Computed values

Within r2SCAN+rVV10, the (111) surface of Th2Al (I4/mcm) is found to have a surface energy γ of 1.52 J m-2.

tetragonal TaZrN(001) surface (P4/nmm) was studied in r2SCAN+rVV10, where its surface energy γ equals 2.04 J m-2.